With PBEsol+SOC, we obtain for Y2ZnNi3 in #166 a density of states within about 0.2 eV of the Fermi level of 0.694 states/eV per atom.